Calculated properties

HfF₄(100) facet, top Hf atom (originally bonded to 6 F) carrying 1 OH (the surface has 1 F fewer), 1.52 nm^2 surface supercell / r²SCAN+rVV10 / Bader net atomic charge (NAC) of Hf 2.89 e / sum of the Bader charges of the ligands -0.65 e / displacement of the Hf atom away from the surface 0.00 Å / minimum Hf-surface bond length 2.02 Å / number of remaining Hf–surface bonds 4